Computed values

cubic WMoNa4O8 (space group F-43m, cubic) by r²SCAN -> mean electronic relative permittivity 2.770, long-wavelength refractive index (mean over directions) 1.664, birefringence (extraordinary less ordinary index) 0.000
cubic Ga3AlN4 (space group P-43m, cubic) by r²SCAN -> mean electronic relative permittivity 5.118